Compound & Space group & Case & Method & Theoretical band-gap energy [eV] \\
\hline
Ta$_4$AlGe(100) & No. 97 & 6.2 Å film & r²SCAN+D3(BJ) & 0.00 \\